Calculations on majindeite (Mg2Mo3O8) with r²SCAN+U yield a lattice thermal conductivity along a at 300 K by the Boltzmann equation in r2SCAN+U of 22.63 W/(m K), a lattice thermal conductivity along b at 300 K by the Boltzmann equation in r2SCAN+U of 22.63 W/(m K), a lattice thermal conductivity along c at 300 K by the Boltzmann equation in r2SCAN+U of 12.07 W/(m K), a lattice thermal conductivity in its best direction at 300 K by the Boltzmann equation in r2SCAN+U of 22.63 W/(m K), a free path beyond which half of the heat is carried at 300 K by the Boltzmann equation in r2SCAN+U of 78.2 nm and a mean lattice thermal conductivity with one isotope of each element at 300 K by the Boltzmann equation in r2SCAN+U of 20.16 W/(m K).
Calculations on NaCd2 (space group P6/mmm) with DFT (PBEsol) yield a formation energy of -0.09 eV/atom. In the lab, NaCd2 (Fd-3m) shows a formation enthalpy of -8.5 kcal/mol (298 K).